r²SCAN run on orthorhombic Fe4BP (Pmc2_1, orthorhombic) finished: density ρ = 7.19 g/cm^3, cohesive energy (E_coh) = 4.92 eV atom⁻¹, D(EF) = 0.495 per eV per atom